Computed values

| crystal | space group | functional | remark | result |
|---|---|---|---|---|
| BaSeTe | Cc | r2SCAN with spin–orbit coupling | - | valence spin splitting 9 meV; valence spin splitting coefficient α 0.12 eV Å; conduction spin splitting 12 meV; conduction spin splitting coefficient α 0.36 eV Å |
| ScMg2In | P4/mmm | r²SCAN | - | mean Bader charge (Sc) 1.22 e; mean Bader charge (Mg) 0.75 e; mean Bader charge (In) -2.71 e |
| BaMo$_2$NiO$_8$ | R$\bar{3}$ | r2SCAN+U | - | bulk over shear modulus 1.78; longitudinal sound speed 4.16 km/s; transverse sound speed 2.36 km/s; mean sound speed 2.62 km/s; Debye temperature 322 K; minimum lattice thermal conductivity 0.84 W/(m K) |
| Al$_3$IrLa$_3$Si$_2$ | P$\bar{6}$2m | r²SCAN | - | interband ε2 (3 eV) 21; interband ε2 (5 eV) 8.7 |
| AuBaBi$_2$Rh | P2$_1$/m | r2SCAN+rVV10 | - | permittivity at 633 nm (ε1) -2.5; permittivity at 633 nm (ε2) 14 |
| Cu$_2$SbY$_2$ | P4/mbm | r²SCAN | - | colour CIELAB (L*) 77; colour CIELAB (a*) -2; colour CIELAB (b*) 4; colour CIELAB (C*) 5 |
| Cs$_4$NpO$_5$ | I4/m | HSE | - | computed band gap 3.47 eV |
| GdCrCl6 | C2 | r2SCAN+U+rVV10 shifted to the HSE06 gap | - | refractive index at 589 nm (perpendicular to the ab plane) 1.86; refractive index at 589 nm (along a) 1.90; refractive index at 589 nm (along b) 1.91 |
| BrCaCl | P2$_1$/m | r2SCAN with spin–orbit coupling | - | r2SCAN gap with the coupling 5.06 eV |
| Zr2Ti3Ni4 | P21/c | r²SCAN | - | mean Bader charge (Zr) 1.46 e; mean Bader charge (Ti) 1.22 e; mean Bader charge (Ni) -1.64 e |
| GaIS | Pca2$_1$ | r2SCAN with spin–orbit coupling | - | valence spin splitting 25 meV; valence spin splitting coefficient α 0.32 eV Å; conduction spin splitting 0.00 meV; conduction spin splitting coefficient α 0.16 eV Å |
| Sc4Bi3Se | Cmmm | r2SCAN+rVV10 | metallic, and in good metals electrons carry most of the heat | electronic thermal conductivity by Wiedemann Franz at 300 K (r2SCAN) 23 W/(m K); bulk over shear modulus 1.67; longitudinal sound speed 4.15 km/s; transverse sound speed 2.39 km/s; mean sound speed 2.65 km/s; Debye temperature 270 K; minimum lattice thermal conductivity 0.58 W/(m K) |
| AuGaOY$_4$ | Cmcm | r²SCAN | - | plasma frequency 0.91 eV; rms Fermi velocity 2.58 ×10⁵ m/s; resistivity times mean free path 170 ×10⁻¹⁶ Ω m²; lowest plasma frequency 0.81 eV; highest plasma frequency 1.05 eV; resistivity times mean free path along best axis 121 ×10⁻¹⁶ Ω m² |
| CrMn$_5$ | Cmmm | r²SCAN | - | magnetisation 0.046 T; spin polarisation at Fermi level 16 % |
| Ag6SbF12 | R-3 | r²SCAN | - | field gradient Vzz (Ag) -5.40 ×10²¹ V/m²; field gradient's asymmetry (Ag) 0.83; field gradient Vzz (Sb) 0.30 ×10²¹ V/m²; field gradient's asymmetry (Sb) 0.00; quadrupole coupling size (Sb) 3.92 MHz; highest NQR line (Sb) 1.18 MHz |
| SrTbCuS3 | Cmcm | r²SCAN | - | electron mass (along a) 0.38 m_e; electron mass (along b) 0.93 m_e; electron mass (along c) 1.0 m_e |
| AuHf$_2$Rh$_5$ | Pbam | r²SCAN | - | absorption of a small sphere in water (400 to 700 nm) 9.1 μm²/μm³; absorption of a small sphere in water (700 to 1350 nm) 5.3 μm²/μm³ |
| Cs2Rb3UO6 | C2/m | r²SCAN | - | site moments (U) 0.05 μB |
| In$_9$MgSc$_2$ | P4/mmm | r²SCAN | - | wavelength (dip in reflectance) 420 nm; reflectance (dip in reflectance) 67 % |
| BCuInRh$_2$ | P4/mmm | r²SCAN | - | colour CIELAB (L*) 73; colour CIELAB (a*) -4; colour CIELAB (b*) 0.00; colour CIELAB (C*) 4 |
| RbIn2UBr8 | P2/m | r2SCAN+rVV10 | - | nearest neighbours (U–Br) 2.79 Å; nearest neighbours (In–Br) 2.86 Å; nearest neighbours (Rb–Br) 3.30 Å |
| AgCaCuF$_6$ | P$\bar{3}$1c | r²SCAN | - | distance to the next valence band of its spin 0.00 eV |
| PdSr$_5$ | Pmma | r²SCAN | - | log moment slope with log volume 0.31; hydrostatic bulk modulus 14.7 GPa |
| C8H8Cl2N4 | P-1 | HSE | - | computed least direct gap 4.11 eV; computed band gap with spin-orbit coupling 4.11 eV |